Calculated properties

Crystal	Space group	Case	Theory	Remark	Result
BaZn3In intermetallic	No. 107	-	r2SCAN+SOC	-	formation energy -0.28 eV per atom
In2ZnAu2Se4S	No. 8	-	HSE12s+SOC	-	computed smallest direct gap 0.372 eV; hole mass (harmonic mean over directions) 0.188 m_e
zircon-type LuAsO4	-	-	DFT-PBEsol	-	bulk modulus 147 GPa
calcium lead bismuth oxide Ca2Pb3Bi2O2	No. 115	-	MACE-MPA-0 (machine-learned potential)	-	formation energy -0.99 eV per atom
SnSi4C3Ge2	No. 8	-	DFT-PBEsol	-	formation energy 0.23 eV per atom
copper tin sulfide Cu2SnS3	No. 44	at 6 gigapascals	DFT-PBEsol	without LO-TO splitting	highest zone-center phonon 375 cm⁻¹
ordered AgGaS0.5Se1.5	No. 5	-	DFT-HSE06	-	mean distance from Ga to its 4 nearest neighbours 2.392 Å
GaZn2PN4	No. 82	ε_biax = +3% in the (001) plane, all other strains zero	optPBE-vdW	-	energy relative to the unstrained cell 21.68 meV/atom; mean in-plane stress, positive in tension 9.987 GPa
FeIr7 intermetallic	No. 225	at 20 gigapascals	r2SCAN+SOC	not the ground state	magnetic moment 0.54 μB per atom
CdCa2SeO6	No. 148	-	DFT-HSE06	without LO-TO splitting	highest zone-center phonon 744 cm⁻¹
Zr2SbP	P63/mmc	-	optB86b-vdW	-	formation energy -1.19 eV per atom
Ti4MgC2P	P-6m2	-	DFT-r2SCAN	-	resistivity from phonons at 300 K (in the basal plane) 22.36 μΩ cm; resistivity from phonons at 300 K (along c) 128.1 μΩ cm; electron-phonon coupling constant λ 0.383; electrons' mean free path at 300 K 4.771 nm
GaAl4As5	I-4m2	-	DFT (LDA)	-	volume 22.4 Å³ per atom
yttrium silver selenide YAgSe2	No. 164	-	PET-OMAD-S+D3(BJ) (machine-learned potential)	-	lowest optical phonon at the zone centre (negative if imaginary) 66.32 cm⁻¹
vanadium tungsten phosphide VWP2	No. 164	-	r2SCAN+SOC	-	density of states within about 0.4 eV of the Fermi level 0.425 states/eV per atom
magnesium bismuth nitride Mg2BiN	No. 166	-	DFT-HSE06	-	density of states within about 0.2 eV of the Fermi level 0.087 states/eV per atom